{"formula": "Pd6AgAlGa", "sg": "Fmm2", "xc": "r2SCAN meta-GGA", "ρ [g/cm^3]": 10.46, "average distance from each atom to its closest neighbor [Å]": 2.604, "cell length a [Å]": 4.204, "b-axis length [Å]": 10.14, "lattice constant c [Å]": 12.55, "avg. distance from Al to its 12 NNs [Å]": 2.736}
{"formula": "MnIr4", "sg": "I4/m", "case": "(001) surface, 3.8 Å film", "xc": "r2SCAN meta-GGA", "remark": "not the ground state", "average distance from each atom to its closest neighbor [Å]": 2.589, "geometric slab thickness excluding atomic radii [Å]": 2.489, "shortest interatomic distance [Å]": 2.553}